Calculated properties

Na2 S7 (Pbcn) by HSE06 hybrid DFT -> calculated band gap 2.3 eV
Al1 Ga1 N2 (P3m1) by HSE06 hybrid DFT -> calculated band gap 4.2 eV
Mg1 Pt1 Sn1 (F-43m) by r2SCAN meta-GGA -> calculated band gap 0.0 eV
Mg1 Ni3 O7 (P6$_{3}$) by HSE06 hybrid DFT -> calculated band gap 2.6 eV
Ge1 In2 Te4 (R-3m) by rVV10 -> calculated band gap 0.0 eV
Hf3 O8 Si1 (P-43m) by an optimally tuned hybrid with spin-orbit coupling -> calculated band gap 6.8 eV
Li4 Mo1 O5 (C2/c) by r2SCAN+U -> calculated band gap 3.4 eV
BiZn(OH)Te2·5H2O (Cm) by HSE06 hybrid DFT -> calculated band gap 1.6 eV
Nb4 O5 Ti1 (P4/mmm) by DFT (PBEsol) -> calculated band gap 0.0 eV
AlB2-type CaSi2 (P6/mmm) by r2SCAN meta-GGA -> calculated band gap 0.0 eV [lab value: CaSi2 (Cc type, tetragonal): band gap 0 eV (a metal, no gap)]
H4 K2 Pt1 (P4/mmm) by r2SCAN meta-GGA -> calculated band gap 1.7 eV
Be4 C1 N4 Si2 (I-4m2) by DD-r2SCANH -> calculated band gap 4.0 eV
Bi2 O5 Ti1 (Cmc2$_{1}$) by HSE06 hybrid DFT -> calculated band gap 3.9 eV
As1 Ca1 Co6 Hf6 Pt1 Sb7 Ti1 (R3m) by HSE06 hybrid DFT -> calculated band gap 0.4 eV
As4 B2 Ge1 O13 Si1 (P1) by HSE06 hybrid DFT -> calculated band gap 5.8 eV
Cu2Ga3AsSe2S2 (I-4m2) by DD-r2SCANH with spin-orbit coupling -> calculated band gap 1.0 eV